We ran r²SCAN on the N_P–O_P pair in zinc-blende indium(III) phosphide (charge -1, C1 but nearly Cs symmetry, local vibrational mode: the 5th highest of 5) and found that its fraction of the mode's kinetic energy localized on the defect's N atom is 0.78 and its angular deviation from ⟨111⟩ of the motion of the nitrogen atom in the defect is 3 deg. When the SiHCl₃* → SiHCl₂* + Cl* elementary reaction on Si-terminated NiSi₂ ((111) facet) with an Cl precoverage of 8.7 per nm² (surface cell area 1.15 nm²) is calculated with rev-vdW-DF2 (remark: not checked against measurements; the surface itself rearranges; the layer rearranges into a higher form than its reference, and a lower one may exist; an adsorbed state may be short-lived), the ΔEr (each adsorbed species calculated separately) is 1.87 eV. We ran TASK on V_O with 2 Al on 2 neighbouring Hf sites near the m-HfO₂(001)/a-SiO₂ interface (d = 0.2 Å from interface 1 into m-HfO₂) (remark: one site in one model; includes a wider rearrangement of the stack; the same calculation in HSE06 missed its lab check) and found that its thermodynamic transition level ε(-1/-2) referenced to the valence band maximum of monoclinic HfO₂ is 4.44 eV. We ran HSE06 on r2SCAN geometries on an O atom (bonded to 3 In and 1 Ga; 2.88 Å from the defect) at an O vacancy holding one H (charge -1; as H on metal; the missing O was bonded to 2 In and 2 Zn; nearest metals Zn at 1.9 Å, In at 2.2 Å, In at 2.3 Å, Zn at 2.3 Å and Zn at 3.0 Å) in amorphous multicomponent oxide with In, Ga and Zn cations in a mole ratio of 3:1:1 (remark: such values missed their lab check; a learned potential made the glass; it may ionize in a larger cell; metals trap two of the electrons, and in HSE06 such forms are almost never as stable as charge +1) and found that its NQCC C_Q for ¹⁷O is -1.62 MHz.